{"compound": "wurtzite AlN", "space_group": "P63mc, hexagonal", "system": "Li_Al–H_i complex, charge +1, spin 1, about Cs symmetry, nucleus: Li with 4 N at 1.90 to 2.16 Å, 1 H at 1.91 Å and 3 Al at 2.50 to 2.54 Å, part of the defect, 2.03 Å from the atom with the most spin", "method": "r2SCAN on HSE06 geometries", "remark": "the ground state is unsure", "isotropic ⁷Li hyperfine coupling a [MHz]": 2.44, "axial ⁷Li hyperfine coupling b (A∥ = a + 2b) [MHz]": 2.15, "quadrupole coupling eQVzz/h of ⁷Li [MHz]": 0.24, "net spin on the atom (in its Voronoi cell) [electrons]": 0.076}
{"compound": "interstitial O near the interface of orthorhombic Hf0.5Zr0.5O2(100) on amorphous SiO2", "system": "0.2 Å into the orthorhombic Hf0.5Zr0.5O2 from interface 1, bonded to 1 Hf + 2 Zr at charge +1, bonded to 1 Hf + 2 Zr at charge -2, Fermi level at the VBM of orthorhombic Hf0.5Zr0.5O2, against O2 molecules", "method": "HISS", "remark": "one site in one model; the defect moves or rebonds away from this site; not checked against measurements", "formation energy (charge +1) [eV]": -1.38, "formation energy (charge 0) [eV]": 1.03, "formation energy (charge -1) [eV]": 4.40, "formation energy (charge -2) [eV]": 6.16}